Simulation summary

## BiSbTe3 (space group Cm)
PBE+D3(BJ) results
remark: doubtful
DOS within ~0.2 eV of E$_F$: 0.047 states/eV per atom

## ordered Sn$_{0.75}$Ge$_{0.25}$O (space group Cm)
rev-vdW-DF2 results
directionally averaged hole effective mass (harmonic mean): 1.004 m₀

## CSi$_7$ (space group R3m)
PET-OMat-S (machine-learned potential) results
volume: 17.8 A^3/atom

## CdZn$_2$Se$_3$ (space group Cc)
DFT (PBE) results
density: 5.210 g/cm³
average nearest-neighbor distance: 2.513 angstrom
unit-cell edge length a: 7.205 angstrom
cell length b: 12.52 angstrom
c-axis lattice parameter: 7.188 angstrom
β (conventional cell): 109.2 degrees

## Mo$_2$Ga$_5$ (space group P4/mbm)
DFT (PBEsol) results
DOS within ~0.4 eV of E$_F$: 0.471 states/eV per atom

## MnFeNi$_2$ (space group Pmm2)
DFT (PBEsol) results
formation energy from the elements: 0.00 eV per atom

## Ti$_3$VO$_8$ (space group P$\bar{4}$m2)
DFT (PBE) results
volume: 11.5 A^3/atom

## zinc blende silicon carbide, biaxial ε$_∥$ = +0.5%, (001) plane
EDIP (force field) results
softest optical mode frequency at q = 0 (negative if unstable): 1086 cm^-1